Simulation summary

Task: estimate the r2SCAN meta-GGA result for CaScSe2 (P4/mmm).
Answer: density of states within about 0.4 eV of the Fermi level 0.450 states/eV per atom

Task: estimate the r2SCAN meta-GGA result for the neutral zinc vacancy (V_Zn) in YSc2Zn (P4/mmm) (32-atom cell).
Answer: density of states within about 0.4 eV of the Fermi level 1.242 states/eV per atom

Q: What does r2SCAN meta-GGA give for La2Cu3Ga6 (P-62m)?
A: The formation energy is -0.46 eV/atom.

Q: What does SCAN+rVV10 give for CsRbH2Br4 (I422)?
A: The volume is 31.7 Å³/atom.

Task: estimate the DFT (PBEsol) result for Sc2GeTe (R3m) (remark: without LO-TO splitting).
Answer: highest zone-center phonon frequency 257 cm-1

Task: estimate the MACE-MPA-0 (machine-learned potential) result for Cd2ZnS2Te(100) (Imm2) (4.1 Å film).
Answer: surface energy 0.18 J/m2

Q: What does TM give for substitutional tantalum on the arsenic site (Ta_As) in silver arsenate (P-43n) (12.5% Ta)?
A: The density of states within about 0.4 eV of the Fermi level is 0.302 states/eV per atom.

Q: What does DFT-LDA give for the neutral silicon vacancy (V_Si) (site 4 of 7) in SnSi13 (Imm2) (28-atom cell, Si-rich) (remark: doubtful: it includes the strain energy of another functional's geometry)?
A: The formation energy is 2.42 eV.

Task: estimate the r2SCAN+SOC result for Sc3Ga2N5(010) (Immm) (8.9 Å film).
Answer: calculated smallest direct gap 1.272 eV

Task: estimate the DFT (PBEsol) result for substitutional zinc on the lead site (Zn_Pb) in pyrite-type lead dioxide (Pa-3) (1 in 8).
Answer: net spin moment of the cell 2.031 μB and largest spin moment on one atom 0.241 μB

Task: estimate the r2SCAN meta-GGA result for a neutral N vacancy in MnN2Cl2 (C2/m) (35-atom cell) (remark: not the ground state).
Answer: net spin moment of the cell 38 μB and largest spin moment on one atom 4.575 μB

Q: What does DFT (PBEsol) give for the (010) surface of Fe2HfSi2 (Pbcm) (6.9 Å film) (remark: doubtful)?
A: The net magnetic moment is 0.20 μB/atom.